Crystal & Symmetry & Theory & Density of electronic states g(E) within roughly 0.4 eV on either side of the Fermi level [states/eV per atom] \\
\hline
HfZrTiN$_{3}$ & P$\bar{3}$m1 & WC & 0.347 \\
Ba2IrAgN & P4/mmm & HSE06 & 0.341 \\
LaZnSi & P$\bar{6}$m2 & PBEsol & 0.671 \\
Pd$_{4}$Au & Fmmm & WC & 1.476 \\